compound  space group  system  functional  remark  result
hexagonal Hf2TiN  P6_3/mmc  -  HSE12s  -  calculated Eg 0.00 eV
orthorhombic ZrSc2Pt3Pd3In3  Imm2  +2% (100) biaxial strain, out-of-plane dimension fixed  r2SCAN  -  nearest-neighbor distance averaged over all atoms 2.850 angstrom; d_min(Pt–first shell) 2.826 angstrom; distance from Pt to its farthest first-shell neighbor 2.923 angstrom
hexagonal LaZnGa  P6_3/mmc  -  r2SCAN  -  density of electronic states g(E) within roughly 0.2 eV on either side of the Fermi level 0.525 states/eV per atom; ħω_p (directional average) 2.776 eV; basal-plane Drude plasma energy ħω_p 3.108 eV; c-axis Drude plasma frequency 1.947 eV; ρ0λ averaged over transport directions 31.37 10⁻¹⁶ Ω m²; ρ0λ within the basal plane 29.58 10⁻¹⁶ Ω m²
rhombohedral Sn4SSe3  R-3m  -  vdW-DF-C09  -  V/N 26.6 Å³ per atom
tetragonal Nb2Ni  I4/mcm  -  HSE12  -  density of electronic states g(E) within roughly 0.2 eV on either side of the Fermi level 0.773 states/eV per atom; G_Hill 57.05 GPa; E_VRH 157.2 GPa; C11 293.4 GPa; C12 212.2 GPa; C13 138.9 GPa
rhombohedral PtPb3SeTe3  R3m  -  AM05  -  density of electronic states g(E) within roughly 0.2 eV on either side of the Fermi level 0.422 states/eV per atom
rhombohedral Hg6BeS2Se5  R3m  -  PBEsol  -  formation energy from the elements -0.23 eV/atom
orthorhombic Sn2PbSi5  Cmm2  -  GFN1-xTB (tight binding)  -  V/N 25.7 Å³ per atom
monoclinic InGa2Al3As4BiSb  Cm  -  r2SCAN  doubtful: the gap is so narrow that the bands may be inverted  mh* (harmonic average over directions) 0.133 m₀
monoclinic RbLiMg3O4  Cm  -  HSE12s  -  calculated minimum vertical band gap 5.449 eV
trigonal Co2In3  P-3m1  -  r2SCAN  -  net magnetization 0.43 μ_B/atom
tetragonal Lu4NbV3Si4  I-42m  -  PBEsol  -  V/N 17.8 Å³ per atom
rhombohedral Pb2Sn2S3Se  R3m  -  PBEsol  -  minimum optical phonon frequency ω_min at the Γ point (imaginary modes negative) 37.27 cm-1
orthorhombic Cu3Ni3Sn2  Fmmm  -  HSE06  -  calculated Eg 0.00 eV
orthorhombic Ba2Cd2Au4LiZn  C222  -  PBEsol  -  G_Hill 13.86 GPa; E_VRH 38.41 GPa; Voigt-Reuss-Hill Poisson ratio ν_VRH 0.386; vL (polycrystal) 2.801 km s⁻¹; polycrystalline transverse sound velocity 1.206 km s⁻¹; Debye temperature ΘD from the average sound velocity 141.2 K
rhombohedral RbOsF6  R-3m  at the lattice parameters of CsOsF6  PBEsol+SOC  -  highest spin moment of any atom 2.025 μB; max. abs. orbital moment on a single atom 0.148 μB